bare wurtzite ZnO(10-10), ordered monolayer of the thiol C12H26S (R-SH → RS* + H*, R = dodecyl, H* on a surface anion), 3.98 molecules per nm², 2 per cell by BEEF-vdW on rev-vdW-DF2 geometries (remark: this kind of calculation missed its lab check; such changes were mostly too negative) -> work function change upon coating (vacuum level shift, no band bending) -0.61 eV